DFT results

crystal, space group, system, theory, remark, result, observed
Ga4NAs2Sb, I-42m, 1.5 GPa, DFT (PBEsol), -, wavenumber of the lowest-lying optical phonon at the Brillouin zone centre (negative if imaginary) 73.24 cm^-1, -
Zr2NbIn, P4/mmm, -, MACE-MPA-0 (machine-learned potential), -, mean atomic volume 21.5 Å³/atom, -
SrAlF6, Fm-3m, at the lattice parameters of CaAlF6, hybrid DFT (HSE06), without LO-TO splitting, top zone-centre optical mode 686 cm^-1, -
SrIr2As2, I4/mmm, -, PET-OMAD-S (machine-learned potential), without LO-TO splitting, top zone-centre optical mode 250 cm^-1, -
Au3NbSe2STe, Cm, -, DFT (LDA), -, E_f -0.15 eV/atom, -
Rh2As, Fm-3m, -, DFT (r2SCAN), -, E_f -0.53 eV/atom, -
HgGa4P4Se, R3m, -, hybrid DFT (HSE06), -, calculated Eg (direct) 1.656 eV, -
Ti2V2C3, I4/mmm, -, PET-OMat-S (machine-learned potential), -, "C44 122.3 GPa; Voigt-Reuss-Hill Poisson ratio ν_VRH 0.248; polycrystalline longitudinal sound velocity 9.042 km/s; speed of sound (shear waves, polycrystal) 5.234 km/s; Debye temperature from elastic wave velocities 782.6 K", -
RuGa2, Fddd, at 4.5 GPa, rev-vdW-DF2, doubtful: the gap is so narrow that the bands may be crossed or inverted, calculated VBM–CBM gap 0.13 eV, "RuGa2 (Fddd) at ambient pressure: optical gap 0.85 eV (300 K, direct)"
L21 NbCo2Al, -, -, DFT (PBEsol), -, total magnetic moment per atom 0.50 μB/atom, saturation moment per atom 0.338 μB (at 4.2 or 5 K)
Ca4BiTe2I, I4/mmm, -, DFT (LDA), -, E_f -1.58 eV/atom, -
Be3Hg2ZnSe6, P3m1, -, DFT (PBEsol), -, wavenumber of the lowest-lying optical phonon at the Brillouin zone centre (negative if imaginary) 12.80 cm^-1, -
SrCaAu2, Fm-3m, -, DFT (r2SCAN), -, wavenumber of the lowest-lying optical phonon at the Brillouin zone centre (negative if imaginary) 46.20 cm^-1; electron-phonon coupling parameter 0.414; electronic mean free path at T = 300 K 8.076 nm, -
NaCuC2, P4/mmm, (110) in-plane biaxial strain of -2%, MGGAC, -, calculated VBM–CBM gap 0.90 eV, -
InAl4P4Sb, R3m, -, DFT (PBEsol), -, wavenumber of the lowest-lying optical phonon at the Brillouin zone centre (negative if imaginary) 42.37 cm^-1, -
PdCuZn2, P4/mmm, -, DFT (PBEsol), -, wavenumber of the lowest-lying optical phonon at the Brillouin zone centre (negative if imaginary) 134.2 cm^-1, -
Ti4SnPN2, P-6m2, -, DFT (PBEsol), -, room-temperature resistivity 26.0 μΩ cm, -
LiSc2BiO6, R3, -, BEEF-vdW, -, E_f -2.41 eV/atom, -
Ti2MnB6, R-3m, -, PET-OMat-S (machine-learned potential), -, bulk modulus B0 251 GPa, -
In2NP, P3m1, (0001) in-plane biaxial strain of +1.5%, SevenNet-0+D3(BJ) (machine-learned potential), -, energy relative to the unstrained structure 3.310 meV per atom; mean in-plane stress (negative in compression) 1.713 GPa, -
NbCoPd, Imm2, -, WC, without LO-TO splitting, top zone-centre optical mode 237 cm^-1, -
Cd4Zn2Se2TeS3, P1, -, DFT (r2SCAN), -, E_f -0.78 eV/atom, -
LiC2N3, Cmcm, -, DFT (LDA), -, calculated VBM–CBM gap 3.68 eV, -
Mg2Cd2HgTe5, Imm2, -, DFT (r2SCAN), -, calculated Eg (direct) 1.453 eV, -